DFT results

| formula | space group | functional | Poisson's ratio (Hill average) | longitudinal speed of sound in a polycrystal [km/s] | transverse speed of sound in a polycrystal [km/s] | elastic Debye temperature [K] |
|---|---|---|---|---|---|---|
| half-Heusler LiZnAs | F-43m | vdW-DF-C09 | 0.232 | 5.107 | 3.018 | 383.9 |